Formula  Symmetry  Case  Method  Density of states within about 0.4 eV of the Fermi level [states/eV per atom]
CuSn₂S₄  Fd-3m  neutral missing S atom, 28-atom simulation cell  vdW-DF2  0.225